Calculated properties

Compound	Symmetry	Theory	Remark	Result
ordered Ta$_{0.2}$Nb$_{0.8}$C	No. 71	r²SCAN	metallic, and in good metals electrons carry most of the heat	B/G 1.47; longitudinal sound velocity v$_{L}$ 8.18 km s⁻¹; S-wave velocity V$_{S}$ 4.89 km s⁻¹; average speed of sound 5.41 km s⁻¹; Debye temperature T$_{D}$ 720 K; κ$_{min}$ 2.0 W/m·K
Ba$_{4}$Ti$_{11}$O$_{26}$	No. 1	r²SCAN	-	bulk modulus 122 GPa
Rb$_{2}$Gd$_{4}$Ag$_{4}$S$_{9}$	No. 12	r²SCAN	-	principal EFG component V$_{zz}$ at the Rb site -2.15 ×10²¹ V/m²; Rb-site field-gradient asymmetry parameter 0.51; unsigned quadrupole coupling constant (QCC) of Rb 6.95 MHz; highest NQR transition frequency for Rb 3.62 MHz
YCr$_{2}$C$_{2}$	No. 70	r²SCAN	-	reflectance at 450 nm 37 %; reflectance at 550 nm 48 %; reflectance at 633 nm 47 %; reflectance at 650 nm 48 %
ordered Mg$_{0.8}$Zn$_{0.2}$Pd$_{3}$	No. 123	r²SCAN	-	absorption cross section per unit volume of a small sphere in water from 400 to 700 nm 17 μm²/μm³; absorption cross section per unit volume of a small sphere in water from 700 to 1350 nm 5.2 μm²/μm³
YZr2Sn	Cmcm	r²SCAN	-	ε$_{2}$ at 0.5 eV excluding the intraband (Drude) term 49; ε$_{2}$ at 0.75 eV excluding the intraband (Drude) term 45; ε$_{2}$ at 1 eV excluding the intraband (Drude) term 32; ε$_{2}$ at 1.25 eV excluding the intraband (Drude) term 32; ε$_{2}$ at 1.5 eV excluding the intraband (Drude) term 26; ε$_{2}$ at 2 eV excluding the intraband (Drude) term 20
RbK2BiSe3 (rubidium potassium bismuth selenide)	No. 198	r2SCAN+rVV10	-	B/G 1.76; longitudinal sound velocity v$_{L}$ 2.63 km s⁻¹; S-wave velocity V$_{S}$ 1.49 km s⁻¹; average speed of sound 1.66 km s⁻¹; Debye temperature T$_{D}$ 153 K; κ$_{min}$ 0.30 W/m·K
EuAu5Ga	I-4m2	r²SCAN	-	ρλ product along the least favorable axis 20.4 ×10⁻¹⁶ Ω m²; degree of transport spin polarisation -21 %